DFT results

We ran r2SCAN on YGa (space group Cmcm) and found that its net magnetization is 0.063 T and its spin polarization at the Fermi level is 42 %.
When barium aluminum niobium oxide (Ba₄AlNbO₈) (space group Cmmm, orthorhombic) is calculated with r2SCAN shifted to the HSE06 gap, the refractive index at 589 nm for light polarized along a is 2.08, the refractive index n along [010] at λ = 589 nm is 2.06 and the refractive index along the c axis at 589 nm is 2.07.